Calculated properties

We ran LAK with a full core hole on r2SCAN geometries on an O atom (neighbours In at 2.04 Å (which has 5 O), In at 2.06 Å (6 O), In at 2.09 Å (5 O)) in amorphous In2O3 (defect-free, quenched sample 2, 1 eV broadening, energy scale calibrated to ZnO's measured peak) (remark: not checked against measurements; a learned potential made the glass) and found that its peak cross-section of the O K-edge absorption (1st of 2 peaks) is 0.97 Mb and its peak cross-section of the O K-edge absorption (2nd of 2 peaks) is 0.88 Mb.